rhombohedral ReK2Cl3Br3 (space group R3m) (strained +1.5% in shear between [0001] and [1-100]) was studied in PBEsol, where its largest spin moment on one atom equals 2.324 μB.
Within PBEsol, hexagonal Ni2Co5SiGe3 (space group P-6m2) (at 12 gigapascals) is found to have a volume of 11 Å³/atom.